{"compound": "D513 Cu2Al3(11-20) with one adsorbed C atom per cell", "system": "surface cell area 142 Å²", "method": "r²SCAN + Boltzmann transport", "remark": "this method missed its lab check on pure metals; a wider cell would probably scatter more", "diffuseness 1 - p of electron scattering (share of drift momentum lost, 0 if specular)": 0.673, "added resistivity times thickness per surface of a thick film (averaged over current directions) [μΩ cm nm]": 19.11, "added resistivity times thickness per surface of a thick film (current along [0001]) [μΩ cm nm]": 22.93, "added resistivity times thickness per surface of a thick film (current along [1-100]) [μΩ cm nm]": 15.28, "diffuse-scattering cross-section per defect [Å²]": 52.1, "rise in resistivity times thickness over the clean surface's, scaled to one defect per nm² [μΩ cm nm]": 14.80}
{"compound": "clean Ni-terminated NiAl(100) surface (CsCl-type structure)", "system": "p(1×1) cell", "method": "r²SCAN + Boltzmann transport", "remark": "this method missed its lab check on pure metals", "diffuseness 1 - p of electron scattering (share of drift momentum lost, 0 if specular)": 0.083, "added resistivity times thickness per surface of a thick film [μΩ cm nm]": 0.94, "diffuseness 1 - p of electron scattering (share of drift momentum lost, 0 if specular) (before relaxation)": 0.121, "added resistivity times thickness per surface of a thick film (if it were fully diffuse) [μΩ cm nm]": 11.37}
{"compound": "Os2Al3-type Ru2Al3(110) roughened by a half-monolayer strip of its own atoms between two straight steps", "system": "steps about 14.3 Å apart, 124 Å² surface cell", "method": "r²SCAN + Boltzmann transport", "remark": "this method missed its lab check on pure metals", "diffuseness 1 - p of electron scattering (share of drift momentum lost, 0 if specular)": 0.810, "added resistivity times thickness per surface of a thick film (averaged over current directions) [μΩ cm nm]": 41.30, "added resistivity times thickness per surface of a thick film (current along [1-10], parallel to the steps) [μΩ cm nm]": 17.53, "added resistivity times thickness per surface of a thick film (current along [001], across the steps) [μΩ cm nm]": 65.04}
{"compound": "hcp Ru(10-11) with 7.6 O atoms per nm², deposited at random and annealed", "system": "mean of 2 samples, cut with its top layer 0.34 Å above the next, 105 Å² surface cell", "method": "r²SCAN + Boltzmann transport", "remark": "this method missed its lab check", "diffuseness 1 - p of electron scattering (share of drift momentum lost, 0 if specular)": 0.880, "added resistivity times thickness per surface of a thick film (averaged over current directions) [μΩ cm nm]": 7.93, "added resistivity times thickness per surface of a thick film (current along [1-210]) [μΩ cm nm]": 8.03, "added resistivity times thickness per surface of a thick film (current along [10-1-2]) [μΩ cm nm]": 7.83}